Relaxed structures from a DFT study of an adlayer of C2H4 on Ir(100)

They can include metastable forms and reference structures, such as a clean host or a free molecule. Learned potentials proposed many of the starting structures, and made any amorphous part.

A slab (C18H36Ir80), relaxed in rev-vdW-DF2 with the first 48 atoms held:
134
Lattice="10.9144 0 0 0 10.9144 0 0 0 25" pbc="T T F"
Ir 0 0 6
Ir 2.729 0 6
Ir 5.457 0 6
Ir 8.186 0 6
Ir 0 2.729 6
Ir 2.729 2.729 6
Ir 5.457 2.729 6
Ir 8.186 2.729 6
Ir 0 5.457 6
Ir 2.729 5.457 6
Ir 5.457 5.457 6
Ir 8.186 5.457 6
Ir 0 8.186 6
Ir 2.729 8.186 6
Ir 5.457 8.186 6
Ir 8.186 8.186 6
Ir 1.364 1.364 7.929
Ir 4.093 1.364 7.929
Ir 6.822 1.364 7.929
Ir 9.55 1.364 7.929
Ir 1.364 4.093 7.929
Ir 4.093 4.093 7.929
Ir 6.822 4.093 7.929
Ir 9.55 4.093 7.929
Ir 1.364 6.822 7.929
Ir 4.093 6.822 7.929
Ir 6.822 6.822 7.929
Ir 9.55 6.822 7.929
Ir 1.364 9.55 7.929
Ir 4.093 9.55 7.929
Ir 6.822 9.55 7.929
Ir 9.55 9.55 7.929
Ir 0 0 9.859
Ir 2.729 0 9.859
Ir 5.457 0 9.859
Ir 8.186 0 9.859
Ir 0 2.729 9.859
Ir 2.729 2.729 9.859
Ir 5.457 2.729 9.859
Ir 8.186 2.729 9.859
Ir 0 5.457 9.859
Ir 2.729 5.457 9.859
Ir 5.457 5.457 9.859
Ir 8.186 5.457 9.859
Ir 0 8.186 9.859
Ir 2.729 8.186 9.859
Ir 5.457 8.186 9.859
Ir 8.186 8.186 9.859
Ir 1.363 1.369 11.796
Ir 4.114 1.373 11.82
Ir 6.816 1.353 11.806
Ir 9.547 1.362 11.788
Ir 1.379 4.09 11.805
Ir 6.787 4.12 11.832
Ir 9.528 4.109 11.794
Ir 1.355 6.813 11.832
Ir 6.843 9.542 11.829
Ir 9.568 9.524 11.831
Ir 1.354 9.552 11.821
Ir 4.095 9.551 11.815
Ir 4.123 4.088 11.855
Ir 4.117 6.811 11.855
Ir 6.803 6.829 11.862
Ir 9.554 6.826 11.85
Ir 0.01 0.021 13.641
Ir 8.168 2.718 13.58
Ir 10.871 2.742 13.628
Ir 2.721 5.432 13.635
Ir 8.183 5.44 13.648
Ir 2.73 8.203 13.633
Ir 2.727 0.032 13.651
Ir 8.258 0.035 13.677
Ir 2.698 2.696 13.661
Ir 10.909 5.402 13.666
Ir 5.433 8.243 13.696
Ir 8.128 8.199 13.731
Ir 5.487 10.895 13.659
Ir 5.426 2.713 13.753
Ir 0.063 8.165 13.756
Ir 5.45 5.492 14.022
C 6.734 2.42 15.634
C 10.392 3.302 15.62
C 9.319 8.19 15.64
C 10.546 0.19 15.687
C 9.073 0.34 15.687
C 2.638 0.611 15.696
C 2.47 2.082 15.693
C 10.855 4.704 15.68
C 2.851 5.347 15.691
C 8.082 5.354 15.704
C 0.967 7.978 15.73
C 2.376 8.32 15.689
C 5.258 8.981 15.708
C 5.724 10.382 15.691
H 7.067 1.407 15.776
C 5.325 2.588 15.835
H 9.321 3.164 15.772
C 4.245 5.731 15.847
C 7.917 8.274 15.809
C 6.637 5.433 15.861
H 9.801 7.273 15.948
H 9.821 9.1 15.898
H 8.813 1.353 15.988
H 1.485 2.396 16.014
H 7.393 3.178 16.041
H 0.76 6.944 16.007
H 4.222 8.97 15.992
H 2.545 9.333 16.044
H 6.76 10.536 15.982
H 0.159 1.053 16.081
H 2.665 4.337 16.052
H 8.495 4.434 16.105
H 0.944 4.718 16.083
H 2.143 6.04 16.141
H 4.402 6.785 16.064
H 1.81 0.076 16.158
H 3.563 0.268 16.158
H 4.791 1.708 16.161
H 8.624 6.173 16.159
H 7.402 7.429 16.225
H 3.029 7.63 16.219
H 7.542 9.211 16.183
H 0.028 10.227 16.202
H 5.122 0.128 16.319
H 3.204 2.626 16.284
H 10.887 2.652 16.349
H 4.941 3.495 16.291
H 10.241 5.391 16.271
H 6.274 4.567 16.404
H 6.307 6.322 16.4
H 5.802 8.289 16.356
H 0.429 8.632 16.418
H 8.562 10.549 16.352
H 4.692 5.146 16.653

A slab (C20H40Ir80), relaxed in rev-vdW-DF2 with the first 48 atoms held:
140
Lattice="10.9144 0 0 0 10.9144 0 0 0 25" pbc="T T F"
Ir 0 0 6
Ir 2.729 0 6
Ir 5.457 0 6
Ir 8.186 0 6
Ir 0 2.729 6
Ir 2.729 2.729 6
Ir 5.457 2.729 6
Ir 8.186 2.729 6
Ir 0 5.457 6
Ir 2.729 5.457 6
Ir 5.457 5.457 6
Ir 8.186 5.457 6
Ir 0 8.186 6
Ir 2.729 8.186 6
Ir 5.457 8.186 6
Ir 8.186 8.186 6
Ir 1.364 1.364 7.929
Ir 4.093 1.364 7.929
Ir 6.822 1.364 7.929
Ir 9.55 1.364 7.929
Ir 1.364 4.093 7.929
Ir 4.093 4.093 7.929
Ir 6.822 4.093 7.929
Ir 9.55 4.093 7.929
Ir 1.364 6.822 7.929
Ir 4.093 6.822 7.929
Ir 6.822 6.822 7.929
Ir 9.55 6.822 7.929
Ir 1.364 9.55 7.929
Ir 4.093 9.55 7.929
Ir 6.822 9.55 7.929
Ir 9.55 9.55 7.929
Ir 0 0 9.859
Ir 2.729 0 9.859
Ir 5.457 0 9.859
Ir 8.186 0 9.859
Ir 0 2.729 9.859
Ir 2.729 2.729 9.859
Ir 5.457 2.729 9.859
Ir 8.186 2.729 9.859
Ir 0 5.457 9.859
Ir 2.729 5.457 9.859
Ir 5.457 5.457 9.859
Ir 8.186 5.457 9.859
Ir 0 8.186 9.859
Ir 2.729 8.186 9.859
Ir 5.457 8.186 9.859
Ir 8.186 8.186 9.859
Ir 1.348 1.325 11.785
Ir 9.565 1.342 11.772
Ir 4.111 1.375 11.825
Ir 6.815 1.37 11.8
Ir 1.348 4.097 11.771
Ir 4.122 4.087 11.815
Ir 6.801 4.131 11.802
Ir 9.543 4.1 11.762
Ir 1.358 6.794 11.83
Ir 4.097 6.79 11.825
Ir 6.798 6.843 11.832
Ir 9.567 6.851 11.832
Ir 1.36 9.519 11.834
Ir 4.11 9.561 11.812
Ir 6.819 9.575 11.842
Ir 9.587 9.556 11.863
Ir 8.21 0.04 13.637
Ir 2.664 2.699 13.589
Ir 10.889 2.689 13.573
Ir 8.164 2.777 13.606
Ir 2.72 8.185 13.605
Ir 2.697 10.903 13.619
Ir 5.447 0.059 13.675
Ir 2.696 5.338 13.68
Ir 10.902 5.402 13.662
Ir 8.281 5.484 13.692
Ir 8.175 8.202 13.666
Ir 0.012 8.168 13.825
Ir 5.424 5.533 13.93
Ir 5.45 8.283 13.862
Ir 5.306 2.663 13.969
Ir 10.881 0.08 14.167
H 6.914 6.092 14.588
H 9.51 2.782 14.705
H 3.073 7.194 15.08
C 6.984 3.197 15.156
C 5.954 4.161 15.279
C 4.12 7.691 15.366
C 1.909 3.078 15.518
H 0.81 3.021 15.592
C 2.478 4.439 15.646
C 8.355 0.354 15.686
C 10.406 5.095 15.713
C 8.936 5.203 15.74
C 7.675 8.154 15.715
C 6.373 8.794 15.73
H 6.5 9.851 15.719
C 2.569 10.751 15.674
C 5.31 0.506 15.772
C 4.805 6.431 15.772
C 1.005 7.896 15.81
C 9.764 0.608 15.944
C 4.839 1.887 15.904
C 10.535 8.149 15.932
C 1.154 0.014 15.96
H 7.733 1.197 15.964
H 1.365 6.882 15.955
H 2.989 9.797 16
H 3.14 0.637 16.119
H 9.989 1.664 16.144
H 3.786 2.043 16.067
H 7.223 2.679 16.095
H 10.733 4.118 16.065
H 3.484 4.319 16.055
H 8.464 4.297 16.119
H 7.613 7.136 16.088
H 1.708 8.655 16.123
H 6.297 0.446 16.214
H 2.277 2.346 16.241
H 9.876 7.338 16.204
H 3.947 8.421 16.17
H 8.019 10.377 16.215
H 4.696 10.637 16.219
H 5.533 4.279 16.287
H 1.905 5.139 16.273
H 4.173 5.746 16.338
H 0.007 5.849 16.309
H 8.43 8.703 16.281
H 10.204 9.119 16.288
H 8.586 6.034 16.352
H 5.689 6.633 16.389
H 0.983 0.967 16.468
H 5.736 8.522 16.581
H 0.751 10.136 16.591
H 5.377 2.431 16.689
H 10.098 0.023 16.806
H 7.131 3.668 18.639
H 9.597 3.91 18.568
C 7.795 2.805 18.73
C 9.12 2.936 18.695
H 9.784 2.075 18.79
H 7.316 1.831 18.857

A slab (C20H40Ir80), relaxed in rev-vdW-DF2 with the first 48 atoms held:
140
Lattice="10.9144 0 0 0 10.9144 0 0 0 25" pbc="T T F"
Ir 0 0 6
Ir 2.729 0 6
Ir 5.457 0 6
Ir 8.186 0 6
Ir 0 2.729 6
Ir 2.729 2.729 6
Ir 5.457 2.729 6
Ir 8.186 2.729 6
Ir 0 5.457 6
Ir 2.729 5.457 6
Ir 5.457 5.457 6
Ir 8.186 5.457 6
Ir 0 8.186 6
Ir 2.729 8.186 6
Ir 5.457 8.186 6
Ir 8.186 8.186 6
Ir 1.364 1.364 7.929
Ir 4.093 1.364 7.929
Ir 6.822 1.364 7.929
Ir 9.55 1.364 7.929
Ir 1.364 4.093 7.929
Ir 4.093 4.093 7.929
Ir 6.822 4.093 7.929
Ir 9.55 4.093 7.929
Ir 1.364 6.822 7.929
Ir 4.093 6.822 7.929
Ir 6.822 6.822 7.929
Ir 9.55 6.822 7.929
Ir 1.364 9.55 7.929
Ir 4.093 9.55 7.929
Ir 6.822 9.55 7.929
Ir 9.55 9.55 7.929
Ir 0 0 9.859
Ir 2.729 0 9.859
Ir 5.457 0 9.859
Ir 8.186 0 9.859
Ir 0 2.729 9.859
Ir 2.729 2.729 9.859
Ir 5.457 2.729 9.859
Ir 8.186 2.729 9.859
Ir 0 5.457 9.859
Ir 2.729 5.457 9.859
Ir 5.457 5.457 9.859
Ir 8.186 5.457 9.859
Ir 0 8.186 9.859
Ir 2.729 8.186 9.859
Ir 5.457 8.186 9.859
Ir 8.186 8.186 9.859
Ir 1.383 1.374 11.837
Ir 4.083 1.359 11.817
Ir 6.806 1.355 11.816
Ir 9.562 1.374 11.807
Ir 1.343 4.096 11.808
Ir 4.08 4.094 11.802
Ir 6.81 4.073 11.814
Ir 9.537 4.066 11.82
Ir 1.35 6.833 11.829
Ir 4.073 6.837 11.821
Ir 6.811 6.821 11.785
Ir 9.537 6.827 11.801
Ir 1.364 9.565 11.815
Ir 4.11 9.561 11.823
Ir 6.823 9.551 11.801
Ir 9.564 9.558 11.774
Ir 8.187 5.426 13.636
Ir 2.73 8.25 13.646
Ir 8.209 8.158 13.591
Ir 8.306 0.007 13.682
Ir 0.05 2.732 13.711
Ir 8.142 2.687 13.715
Ir 10.854 5.441 13.669
Ir 2.667 5.504 13.659
Ir 5.48 5.48 13.657
Ir 0.032 8.185 13.722
Ir 10.913 10.904 13.653
Ir 2.727 2.883 13.829
Ir 5.451 8.111 13.835
Ir 2.688 10.909 13.826
Ir 5.47 2.732 13.861
Ir 5.43 10.832 13.873
H 4.615 4.139 14.35
H 6.909 0.46 14.523
C 3.288 1.453 15.13
H 7.731 9.132 15.075
C 4.715 1.313 15.172
C 6.716 8.693 15.388
H 3.805 7.022 15.592
C 9.862 8.04 15.636
C 10.061 2.598 15.665
C 2.442 5.213 15.742
C 8.644 5.322 15.688
C 10.127 5.352 15.694
C 5.53 5.922 15.731
C 4.856 7.187 15.694
H 9.218 7.202 15.75
C 2.882 8.867 15.676
C 8.891 10.827 15.75
C 10.365 10.788 15.703
H 9.557 1.689 15.828
C 7.336 2.389 15.75
C 0.54 2.657 15.79
C 6.184 3.239 15.8
C 3 3.853 15.81
H 6.485 4.262 15.845
C 0.356 7.954 15.796
H 3.944 8.9 15.785
C 5.982 9.94 15.759
H 7.032 1.366 15.94
C 2.479 10.247 15.866
H 9.494 3.441 15.975
H 4.062 3.859 15.999
H 1.396 5.258 16.037
H 0.896 7.037 15.99
H 9.416 8.917 16.043
H 2.802 1.528 16.103
H 1.113 1.775 16.056
H 8.195 4.441 16.144
H 6.543 5.995 16.119
H 10.766 9.893 16.128
H 10.846 0.678 16.246
H 5.145 1.241 16.179
H 0.937 3.573 16.188
H 10.59 4.519 16.192
H 8.185 6.176 16.205
H 10.503 6.194 16.248
H 6.921 7.965 16.185
H 1.489 10.485 16.236
H 8.495 0.757 16.299
H 4.967 5.192 16.313
H 2.487 8.096 16.345
H 0.829 8.79 16.284
H 8.428 9.988 16.276
H 6.575 10.665 16.335
H 2.992 5.939 16.352
H 5.103 9.736 16.382
H 8.101 2.662 16.485
H 3.21 10.736 16.524
H 5.452 3.018 16.591
H 2.562 3.205 16.575
H 5.062 7.837 16.555

A slab (C20H40Ir80), relaxed in rev-vdW-DF2 with the first 48 atoms held:
140
Lattice="10.9144 0 0 0 10.9144 0 0 0 25" pbc="T T F"
Ir 0 0 6
Ir 2.729 0 6
Ir 5.457 0 6
Ir 8.186 0 6
Ir 0 2.729 6
Ir 2.729 2.729 6
Ir 5.457 2.729 6
Ir 8.186 2.729 6
Ir 0 5.457 6
Ir 2.729 5.457 6
Ir 5.457 5.457 6
Ir 8.186 5.457 6
Ir 0 8.186 6
Ir 2.729 8.186 6
Ir 5.457 8.186 6
Ir 8.186 8.186 6
Ir 1.364 1.364 7.929
Ir 4.093 1.364 7.929
Ir 6.822 1.364 7.929
Ir 9.55 1.364 7.929
Ir 1.364 4.093 7.929
Ir 4.093 4.093 7.929
Ir 6.822 4.093 7.929
Ir 9.55 4.093 7.929
Ir 1.364 6.822 7.929
Ir 4.093 6.822 7.929
Ir 6.822 6.822 7.929
Ir 9.55 6.822 7.929
Ir 1.364 9.55 7.929
Ir 4.093 9.55 7.929
Ir 6.822 9.55 7.929
Ir 9.55 9.55 7.929
Ir 0 0 9.859
Ir 2.729 0 9.859
Ir 5.457 0 9.859
Ir 8.186 0 9.859
Ir 0 2.729 9.859
Ir 2.729 2.729 9.859
Ir 5.457 2.729 9.859
Ir 8.186 2.729 9.859
Ir 0 5.457 9.859
Ir 2.729 5.457 9.859
Ir 5.457 5.457 9.859
Ir 8.186 5.457 9.859
Ir 0 8.186 9.859
Ir 2.729 8.186 9.859
Ir 5.457 8.186 9.859
Ir 8.186 8.186 9.859
Ir 1.347 1.386 11.812
Ir 4.111 1.371 11.818
Ir 6.79 1.366 11.776
Ir 9.556 1.383 11.768
Ir 6.791 4.1 11.818
Ir 9.549 4.085 11.783
Ir 1.38 6.808 11.826
Ir 6.817 6.843 11.829
Ir 9.559 6.817 11.783
Ir 6.81 9.548 11.807
Ir 9.547 9.54 11.773
Ir 1.347 9.552 11.787
Ir 4.116 9.555 11.8
Ir 1.379 4.08 11.856
Ir 4.115 4.097 11.856
Ir 4.093 6.825 11.874
Ir 10.874 0.019 13.643
Ir 2.725 2.735 13.636
Ir 8.218 2.74 13.569
Ir 8.204 5.43 13.61
Ir 10.863 5.44 13.644
Ir 0.042 8.171 13.613
Ir 2.671 10.893 13.591
Ir 8.24 0.097 13.654
Ir 5.49 5.491 13.707
Ir 2.717 8.254 13.659
Ir 2.674 5.482 13.843
Ir 8.307 8.12 13.835
Ir 5.386 0.018 13.881
Ir 0.014 2.724 13.919
Ir 5.349 8.101 13.902
Ir 5.424 2.881 14.125
H 8.898 9.568 14.351
H 6.835 0.567 14.516
H 2.99 1.752 15.184
C 6.943 8.561 15.201
C 5.964 9.572 15.246
H 8.102 2.705 15.438
C 4.076 2.047 15.505
C 6.997 2.454 15.516
C 8.671 5.174 15.635
C 10.123 5.353 15.619
C 2.136 10.421 15.592
C 8.66 0.103 15.739
C 10.898 8.077 15.683
C 2.745 9.091 15.657
H 1.077 10.377 15.735
C 10.112 10.841 15.671
C 4.724 0.752 15.765
C 3.02 4.672 15.816
C 5.629 6.088 15.763
H 3.783 7.077 15.786
C 4.83 7.289 15.791
C 9.422 8.048 15.816
H 6.884 1.466 15.908
H 2.601 3.695 15.936
C 0.701 2.575 15.966
C 10.208 2.614 15.984
H 8.363 4.211 16.015
C 2.141 5.752 15.966
H 6.671 6.3 15.972
H 0.553 7.209 15.971
H 3.778 9.161 15.965
H 10.347 9.852 15.969
C 6.196 3.467 16.055
H 6.656 4.426 16.119
H 10.699 4.574 16.086
H 4.052 4.721 16.086
H 10.393 6.244 16.144
H 1.231 1.65 16.179
H 9.65 1.746 16.217
H 1.127 5.499 16.215
H 8.146 5.912 16.248
H 7.062 8.036 16.158
H 0.484 8.903 16.175
H 5.52 9.682 16.242
H 8.093 10.196 16.188
H 4.112 10.906 16.237
H 2.518 0.254 16.296
H 10.717 0.571 16.298
H 8.341 0.99 16.271
H 8.996 7.165 16.262
H 2.226 8.374 16.303
H 3.934 2.665 16.396
H 1.18 3.455 16.38
H 9.729 3.467 16.427
H 2.462 6.671 16.444
H 9.024 8.884 16.383
H 5.555 0.887 16.472
H 5.284 5.38 16.513
H 5.07 7.968 16.621
H 5.541 3.23 16.898

A slab (C20H40Ir80), relaxed in rev-vdW-DF2 with the first 48 atoms held:
140
Lattice="10.9144 0 0 0 10.9144 0 0 0 25" pbc="T T F"
Ir 0 0 6
Ir 2.729 0 6
Ir 5.457 0 6
Ir 8.186 0 6
Ir 0 2.729 6
Ir 2.729 2.729 6
Ir 5.457 2.729 6
Ir 8.186 2.729 6
Ir 0 5.457 6
Ir 2.729 5.457 6
Ir 5.457 5.457 6
Ir 8.186 5.457 6
Ir 0 8.186 6
Ir 2.729 8.186 6
Ir 5.457 8.186 6
Ir 8.186 8.186 6
Ir 1.364 1.364 7.929
Ir 4.093 1.364 7.929
Ir 6.822 1.364 7.929
Ir 9.55 1.364 7.929
Ir 1.364 4.093 7.929
Ir 4.093 4.093 7.929
Ir 6.822 4.093 7.929
Ir 9.55 4.093 7.929
Ir 1.364 6.822 7.929
Ir 4.093 6.822 7.929
Ir 6.822 6.822 7.929
Ir 9.55 6.822 7.929
Ir 1.364 9.55 7.929
Ir 4.093 9.55 7.929
Ir 6.822 9.55 7.929
Ir 9.55 9.55 7.929
Ir 0 0 9.859
Ir 2.729 0 9.859
Ir 5.457 0 9.859
Ir 8.186 0 9.859
Ir 0 2.729 9.859
Ir 2.729 2.729 9.859
Ir 5.457 2.729 9.859
Ir 8.186 2.729 9.859
Ir 0 5.457 9.859
Ir 2.729 5.457 9.859
Ir 5.457 5.457 9.859
Ir 8.186 5.457 9.859
Ir 0 8.186 9.859
Ir 2.729 8.186 9.859
Ir 5.457 8.186 9.859
Ir 8.186 8.186 9.859
Ir 1.347 1.387 11.812
Ir 4.111 1.371 11.819
Ir 6.79 1.366 11.776
Ir 9.557 1.384 11.768
Ir 6.791 4.099 11.818
Ir 9.549 4.085 11.783
Ir 1.38 6.808 11.826
Ir 6.817 6.843 11.829
Ir 9.559 6.817 11.783
Ir 6.81 9.548 11.808
Ir 9.548 9.541 11.772
Ir 1.347 9.553 11.787
Ir 4.116 9.555 11.8
Ir 1.379 4.08 11.855
Ir 4.115 4.097 11.856
Ir 4.093 6.825 11.874
Ir 10.874 0.02 13.643
Ir 2.725 2.735 13.637
Ir 8.219 2.74 13.569
Ir 8.204 5.429 13.61
Ir 10.864 5.44 13.643
Ir 0.042 8.171 13.614
Ir 2.671 10.893 13.591
Ir 8.24 0.097 13.653
Ir 5.49 5.491 13.706
Ir 2.717 8.254 13.658
Ir 2.674 5.483 13.842
Ir 8.307 8.12 13.835
Ir 5.386 0.018 13.881
Ir 0.013 2.724 13.928
Ir 5.349 8.101 13.902
Ir 5.425 2.88 14.125
H 8.895 9.568 14.352
H 6.835 0.565 14.517
H 2.99 1.754 15.187
C 6.943 8.56 15.202
C 5.964 9.571 15.246
H 8.104 2.705 15.44
C 4.077 2.047 15.505
C 6.999 2.455 15.516
C 8.672 5.173 15.634
C 10.124 5.352 15.618
C 2.136 10.42 15.592
C 8.66 0.104 15.738
C 10.898 8.077 15.683
C 2.745 9.09 15.656
H 1.077 10.377 15.736
C 10.112 10.842 15.671
C 4.725 0.752 15.765
C 3.018 4.67 15.813
C 5.628 6.087 15.763
H 3.783 7.077 15.784
C 4.83 7.288 15.791
C 9.423 8.048 15.817
H 6.884 1.467 15.908
H 2.598 3.694 15.931
C 0.701 2.573 15.975
C 10.208 2.616 15.993
H 8.364 4.211 16.015
C 2.142 5.752 15.966
H 6.67 6.297 15.974
H 0.554 7.209 15.971
H 3.778 9.16 15.965
H 10.349 9.852 15.969
C 6.198 3.468 16.054
H 6.656 4.427 16.118
H 10.7 4.574 16.085
H 4.051 4.718 16.083
H 10.393 6.244 16.141
H 1.23 1.646 16.186
H 9.649 1.747 16.224
H 1.127 5.5 16.214
H 8.147 5.911 16.247
H 7.062 8.034 16.158
H 0.485 8.904 16.174
H 5.521 9.682 16.242
H 8.094 10.197 16.187
H 4.113 10.905 16.237
H 2.52 0.253 16.296
H 10.716 0.573 16.299
H 8.342 0.991 16.268
H 8.995 7.166 16.263
H 2.227 8.373 16.302
H 3.936 2.666 16.396
H 1.182 3.451 16.39
H 9.731 3.467 16.44
H 2.465 6.669 16.446
H 9.025 8.885 16.383
H 5.556 0.887 16.472
H 5.281 5.379 16.513
H 5.069 7.967 16.621
H 5.543 3.229 16.896

A slab (C20H40Ir80), relaxed in rev-vdW-DF2 with the first 48 atoms held:
140
Lattice="10.9144 0 0 0 10.9144 0 0 0 25" pbc="T T F"
Ir 0 0 6
Ir 2.729 0 6
Ir 5.457 0 6
Ir 8.186 0 6
Ir 0 2.729 6
Ir 2.729 2.729 6
Ir 5.457 2.729 6
Ir 8.186 2.729 6
Ir 0 5.457 6
Ir 2.729 5.457 6
Ir 5.457 5.457 6
Ir 8.186 5.457 6
Ir 0 8.186 6
Ir 2.729 8.186 6
Ir 5.457 8.186 6
Ir 8.186 8.186 6
Ir 1.364 1.364 7.929
Ir 4.093 1.364 7.929
Ir 6.822 1.364 7.929
Ir 9.55 1.364 7.929
Ir 1.364 4.093 7.929
Ir 4.093 4.093 7.929
Ir 6.822 4.093 7.929
Ir 9.55 4.093 7.929
Ir 1.364 6.822 7.929
Ir 4.093 6.822 7.929
Ir 6.822 6.822 7.929
Ir 9.55 6.822 7.929
Ir 1.364 9.55 7.929
Ir 4.093 9.55 7.929
Ir 6.822 9.55 7.929
Ir 9.55 9.55 7.929
Ir 0 0 9.859
Ir 2.729 0 9.859
Ir 5.457 0 9.859
Ir 8.186 0 9.859
Ir 0 2.729 9.859
Ir 2.729 2.729 9.859
Ir 5.457 2.729 9.859
Ir 8.186 2.729 9.859
Ir 0 5.457 9.859
Ir 2.729 5.457 9.859
Ir 5.457 5.457 9.859
Ir 8.186 5.457 9.859
Ir 0 8.186 9.859
Ir 2.729 8.186 9.859
Ir 5.457 8.186 9.859
Ir 8.186 8.186 9.859
Ir 1.351 1.374 11.845
Ir 4.079 1.358 11.795
Ir 6.835 1.366 11.771
Ir 9.54 1.373 11.784
Ir 4.094 4.087 11.821
Ir 6.85 4.121 11.765
Ir 9.55 4.107 11.766
Ir 1.351 6.831 11.845
Ir 4.079 6.815 11.795
Ir 6.835 6.823 11.772
Ir 9.539 6.83 11.785
Ir 4.094 9.544 11.821
Ir 6.85 9.579 11.765
Ir 9.55 9.565 11.765
Ir 1.353 4.068 11.868
Ir 1.352 9.525 11.868
Ir 5.484 0.026 13.6
Ir 10.78 0.011 13.592
Ir 8.191 2.748 13.581
Ir 5.485 5.484 13.6
Ir 10.781 5.469 13.592
Ir 8.191 8.206 13.582
Ir 2.804 2.723 13.687
Ir 2.804 8.18 13.686
Ir 2.75 0.041 13.76
Ir 5.472 2.858 13.816
Ir 2.751 5.498 13.76
Ir 5.471 8.316 13.816
Ir 10.859 2.7 13.856
Ir 10.859 8.157 13.855
H 8.362 4.083 14.716
H 8.367 9.539 14.718
Ir 7.959 0.245 14.909
H 9.644 0.423 14.89
Ir 7.958 5.704 14.909
H 9.645 5.876 14.891
C 7.043 2.198 15.145
C 7.042 7.656 15.145
C 6.021 1.159 15.168
C 6.019 6.618 15.167
C 1.441 4.953 15.406
C 1.439 10.411 15.406
H 1.434 3.896 15.517
H 0.443 5.402 15.537
H 1.431 9.354 15.518
H 0.441 10.861 15.536
C 3.585 2.9 15.7
C 4.843 3.649 15.686
H 4.738 4.729 15.72
C 3.584 8.359 15.7
C 4.842 9.107 15.686
H 4.737 10.187 15.72
C 2.523 0.258 15.885
C 10.087 3.12 15.874
C 2.525 5.714 15.886
C 10.088 8.575 15.874
H 3.821 1.903 16.045
C 0.272 2.264 16.013
H 9.115 2.688 16.048
H 3.82 7.362 16.046
C 0.273 7.719 16.013
H 9.116 8.144 16.049
H 5.495 1.052 16.13
H 7.177 2.73 16.083
H 10.165 4.165 16.149
H 5.493 6.511 16.13
H 7.176 8.188 16.083
H 10.166 9.62 16.149
H 2.27 1.24 16.235
H 2.272 6.695 16.238
H 0.057 1.25 16.32
H 0.059 6.705 16.319
H 2.808 3.315 16.359
H 2.807 8.775 16.358
H 1.185 2.637 16.468
H 5.548 3.334 16.464
H 3.293 5.227 16.488
H 1.186 8.093 16.469
H 5.547 8.793 16.464
H 3.29 10.686 16.488
C 7.592 4.936 16.9
C 7.593 10.393 16.901
C 8.519 0.544 16.991
C 8.517 6.003 16.992
H 7.966 3.932 17.096
H 7.966 9.388 17.096
H 9.559 0.32 17.235
H 6.557 5.093 17.21
H 9.558 5.781 17.236
H 6.558 10.551 17.211
H 8.185 1.511 17.378
H 8.182 6.969 17.379
